First-principles data

compound & symmetry & functional & theoretical density [g/cm3] & decomposition energy ΔE$_{d}$ (compound minus competing phases) [meV/atom] & crystal binding energy relative to isolated atoms [eV per atom] \\
\hline
LiPaO3 & R-3c & r2SCAN & 7.19 & 46 & 6.66 \\